Q: What does r2SCAN give for an O vacancy near the interface of orthorhombic Hf₀.₅Zr₀.₅O₂(100) on amorphous SiO₂ (1.8 Å into the orthorhombic Hf0.5Zr0.5O2 from interface 2, at a site bonded to 1 Hf + 2 Zr) (remark: one site in one model; shallow levels aren't counted)?
A: The stable charge q for EF at the VBM of orthorhombic Hf₀.₅Zr₀.₅O₂ is 2 e and the favoured charge state with the Fermi level at the conduction band edge of orthorhombic Hf₀.₅Zr₀.₅O₂ is -2 e.